formula, space group, case, functional, remark, result
Fe3InAl2, "P4/mmm, No. 123", -, HSE06, doubtful: the cell isn't fully relaxed, formation energy from the elements 0.0 eV/atom
Pb3Zn2Se5, R3m, +2% biaxial strain in the (0001) plane, r2SCAN+rVV10, -, ε_⊥ (normal to the (0001) plane) -1.982 %
TiAl, "P-6m2, No. 187", -, optB88-vdW, -, DOS within ~0.2 eV of E_F 1.292 states/eV per atom; average electron speed at the Fermi level 2.837 10⁵ m/s
V5RhSi2, "P-4m2, No. 115", -, r2SCAN+SOC, -, mean atomic volume 13 Å³ per atom